Computed values

formula & space group & case & theory & remark & result \\
\hline
H_i near the Al$_2$O$_3$/GaN(0001) interface & - & 5.1 Å inside the amorphous Al$_2$O$_3$ from interface 1, where it meets the Ga face (0001) of GaN, charge +1 geometry bonded to 1 O, charge -1 geometry bonded to 1 Al & HSE06 hybrid DFT & one site in one model & net spin magnetic moment in charge state +1 0.00 Bohr magnetons; d(H–O), shortest bond of the H atom, q = +1 0.985 Å; IAO-based partial atomic charge on H at total charge +1 0.37 e \\
a free-standing (010) film of 6 cation layers cut from polar orthorhombic (Pca21) HfO2 & - & polar axis c, with 2 × (O replaced by NH) on each face per 26 Å² cell & one-shot HSE06 on r2SCAN+rVV10 orbitals and geometries & not checked against measurements; sensitive to the arrangement of H; the k-mesh can miss a band edge & χ (bulk CBM, two-surface average) 0.45 eV \\
ZrSiO4 & I41/amd & vacancy of O next to a vacancy of O, charge 0, atom: Si with 2 O at 1.69 Å, 1.5 Å from the defect & r2SCAN ΔSCF & such values missed their lab check; the frozen core may make Si's shifts 10 to 20% too large & E$_B$(Si 2p) − E$_B$(Si 2p, perfect crystal) -1.91 eV; Si 2p initial-state CLS vs. defect-free bulk -0.76 eV; core-hole screening component of the silicon 2p XPS chemical shift vs. the defect-free crystal -1.15 eV \\
hydroxylated α-Al$_2$O$_3$(0001) with 15.3 bridging OH/nm² & - & reaction O-H* + O-WCl4* → (O)2WCl3* + HCl (later ligand exchange; following O-H* + WCl5 → O-WCl4* + HCl; the grafted W is bonded to one O of the surface), 1.37 nm² slab cell & r2SCAN+rVV10 & - & ΔE$_{ZPE}$ of activation -0.15 eV; ΔE$_{ZPE}$ of the reaction, with the products at infinite separation -0.17 eV \\
3C-SiC & F-43m & Sc on C's site & G0W0 from r2SCAN + r2SCAN relaxation energies & less sure for a partly filled d or f shell; an unsure finite-size correction; not converged with the cell's size; not checked against measurements & (2+/3+) defect level above the top of the valence band 0.88 eV \\
N_O point defect in a-Al$_2$O$_3$ sandwiched by Pt(111) contacts & - & mixed Al/Pt site (2 Al, 1 Pt), 1.1 Å from the electrode's outermost plane at interface 1, 9.9×10¹³ cm⁻² & r2SCAN meta-GGA & one site in one model; the defect moves or rebonds away from this site; includes a wider rearrangement of the stack; not checked against measurements & formation energy with E$_F$ at the electrode Fermi level, relative to N$_2$ and O$_2$ molecules 3.86 eV \\
ligand loss from Al(N(CH$_3$)$_2$)2Cl* to give Al(N(CH$_3$)$_2$)Cl* and N(CH$_3$)$_2$* on aluminum/nickel-terminated NiAl(110) & - & - & harmonic transition-state theory on rev-vdW-DF2 & this method missed its lab check on barriers; close to its periodic image, so may depend on the cell's size & decadic logarithm of the forward rate coefficient in s⁻¹ at 200 °C 5.7; decadic logarithm of the forward rate coefficient in s⁻¹ at 300 °C 7.1; decadic logarithm of the forward rate coefficient in s⁻¹ at 400 °C 8.1; base-10 logarithm of the per-site reverse rate constant in s⁻¹ at 300 °C and unit coverages 10.9; reactive sticking coefficient at 300 °C (log10) 0.0 \\
gas-phase reaction InH2(NiPr2) → InH2(NHiPr) + propene & - & - & ωB97M-V//PBE0-D3(BJ) & not checked against measurements & ΔH‡ (298 K), one step 263.1 kJ mol⁻¹; Δ‡G (one step, 298 K, 1 bar) 261 kJ mol⁻¹; Δ‡G (one step, 500 K, 1 bar) 260 kJ mol⁻¹; Δ‡G (one step, 700 K, 1 bar) 260 kJ mol⁻¹ \\
abstraction reaction NbBr$_5$ + CH$_3$ → NbBr$_4$ + CH$_3$Br in the gas phase & - & - & PW6B95-D3(BJ)//ωB97X-D3(BJ) & the same calculation in ωB97M-V missed its lab check on transition metals' reaction enthalpies & enthalpy change from reactants to products at 298 K -85.1 kJ mol⁻¹ \\
α-AlF3(11-20) & - & reaction Al(CH3)* + F* + CH4(g) → Al(CH3)2* + HF(g) at a top Al atom (originally bonded to 5 F), 1.39 nm² cell & RPBE//r2SCAN+rVV10 & not checked against measurements; a state may be metastable & reaction energy of the ligand's uptake 3.19 eV \\
cubic Ta & Im-3m & dissolved Ru & r2SCAN meta-GGA & this method missed its lab check; this route is in doubt & equilibrium interstitial diffusion activation energy Q, measured from its lowest-energy site 4.53 eV \\
Nb-substituted InGaZnO$_4$ (R3m, 11.1% of the Ga sublattice, 1.4×10²¹ cm⁻³) & - & ordered uncharged dopants of point symmetry m, crystal with separate gallium and zinc layers, r2SCAN-optimized lattice of the undoped material, spin-orbit effects ignored & r2SCAN meta-GGA & not checked against measurements; another form is close in energy, and other methods may prefer it & doped-to-undoped band velocity ratio at the Fermi surface, corrected for supercell band folding 0.95; unfolded spectral weight at the Fermi wave vector k$_F$ 93 %; Nb contribution to the band at the Fermi level 3.3 %; projection of the pristine host band onto the atom the dopant replaces, at the Fermi surface 1.8 % \\
hexagonal OZn & P6$_3$mc & Al on Zn's site at the I1 stacking fault on (0001), defect charge of +1 & HSE06 on r2SCAN geometries & not checked against measurements & dopant segregation energy at the site closest to the fault plane, taken from the side of the polar fault with the lower dopant energy, negative values meaning segregation is favored 0.028 eV; dopant segregation energy at the most favorable site near the fault, taken from the side of the polar fault with the lower dopant energy, negative values meaning segregation is favored -0.004 eV \\
one He atom on free-standing monolayer 1T-HfS2 with one S vacancy in the upper face & - & - & HSE06-D3(BJ) on r2SCAN+rVV10 geometries & r2SCAN+rVV10 missed its lab check on the few such cases measured & adsorption energy (in its physisorption well on the upper side, negative if bound) -0.036 eV \\
diffusion of the Si self-interstitial along the (113) twin boundary in C54 TiSi2 & - & a < b < c & RPBE & not checked against measurements; may depend on the cell's width & migration energy along [1-10] 0.51 eV; migration energy in the plane, orthogonal to [1-10] 0.51 eV; minimum migration barrier over directions, relative to the bulk value 0.43 eV; migration barrier in the easiest direction minus the bulk's, plus the segregation energy -1.36 eV \\
amorphous InGaZnO_x (In/Ga/Zn molar ratio 2/1/1) & - & In atom (bonded to 5 O; 3.14 Å from the defect) at an O vacancy holding one H (charge -1; as H on metal; the missing O was bonded to 1 In, 1 Ga and 1 Zn; nearest metals In at 2.2 Å, In at 2.6 Å, Ga at 3.3 Å, Zn at 3.6 Å and Ga at 3.8 Å) & r2SCAN meta-GGA & such values missed their lab check, which had only other elements; a learned potential made the glass; it may ionize in a larger cell; metals trap two of the electrons, and in HSE06 such forms are almost never as stable as charge +1; includes a lasting rearrangement of the glass & C_Q(¹¹⁵In) 307 MHz; EFG asymmetry parameter η 0.84 \\
NH$_3$-assisted hydrolysis of the W–O bond in the WO$_3$ cluster model WO$_2$(OH)-OWO$_2$OH in aqueous solution & - & extra explicit H2O: 3, etchant: 1 mol/L, reaction type: hydrolysis & ωB97M-V/SMD//B3LYP-D4 & this method missed its lab check; the metal has fewer neighbors than in many solids, so may react far more easily than its film; the metal may hold too few waters; ωB97M-V's barriers on metals are below measured ones; forms with a further bridge, which can be much lower, were left out & activation free energy at 25 °C (largest rise from the reactants or any earlier minimum) 55.1 kJ mol⁻¹; log10(k$_{Eyring}$/s⁻¹) per bond at 25 °C with 1 mol/L etchant 3.1 \\
gas-phase reaction AsI → As + I & - & - & a collision-limit estimate on ωB97M(2)//PBE0-D3(BJ) & not checked against measurements & common logarithm of an upper bound on the high-pressure-limit rate constant in s⁻¹ at 200 °C -7.4; common logarithm of an upper bound on the high-pressure-limit rate constant in s⁻¹ at 300 °C -3.6; common logarithm of an upper bound on the high-pressure-limit rate constant in s⁻¹ at 400 °C -0.9 \\
N_O in amorphous In-Ga-Zn-O (In:Ga:Zn = 4:2:3) & - & - & HISS & a learned potential made the glass; not checked against measurements, and a related check on crystals missed & standard deviation of the ε(+1/-1) transition level across defect sites 0.20 eV; site-to-site spread (1σ) in the (+1/-1) defect level position above E$_v$ 0.21 eV \\
bare (010) surface of NiSi (space group Pnma, b < a and b < c) & - & C atom (bonded to O and Co, and to Ni of the surface) of intact adsorbed Co(CO)3(NO), surface coverage 0.89 nm⁻² & RPBE ΔSCF on r2SCAN+rVV10 geometries & not checked against measurements; the thin slab distorts; the surface is metastable, as it has a lower form; partly dissociated, with a bond stretched by over 18%; a bond of the surface opens & carbon 1s binding energy plus the work function of the adsorbate-free surface, relative to the 1s binding energy of carbon bonded to oxygen and cobalt in Co(CO)$_3$(NO) vapor -3.17 eV \\
gas-phase reaction PI2 → PI + I & - & - & CCSD(T)//PBE0-D3(BJ) & - & BDE at 298 K 189.6 kJ mol⁻¹ \\
zinc-blende ZnSe & F-43m & interstitial C & DD-RSH-CAM & a lower state may be missing; this method missed its lab check & most positive thermodynamically stable charge state 3 e; lower end of the stable charge-state range -2 e \\
SiHCl2 adsorbed on Si-terminated TaSi2(10-12) & - & - & optB88-vdW//rev-vdW-DF2 & the same calculation in rev-vdW-DF2 missed its lab check; some starts fell apart, so it may be short-lived & formation energy relative to HCl(g), SiH$_4$(g) and H$_2$(g) -2.48 eV \\
wurtzite AlN containing 8.33 at.% lanthanum relative to total cations & - & (0001) film, in-plane biaxial strain -1%, a single quasi-random Al$_{44}$La$_4$N$_{48}$ configuration & r2SCAN+rVV10 & not checked against measurements & longitudinal wave velocity along the c axis at constant electric displacement 9.93 km/s \\